Calculated properties

* 1L-SnTe in the SnS-type phase, at -2% strain along the armchair axis with the other axis held, uniform polarization reversal at fixed lattice, s is the path length over all atoms: r2SCAN+rVV10 (remark: not checked against measurements) polar displacement of the metals along the armchair axis at s = 0.03 Å 0.13 Å, polar displacement of the metals along the armchair axis at s = 0.08 Å 0.10 Å, polar displacement of the metals along the armchair axis at s = 0.13 Å 0.07 Å, polar displacement of the metals along the armchair axis at s = 0.16 Å 0.04 Å, polar displacement of the metals along the armchair axis at s = 0.2 Å 0.00 Å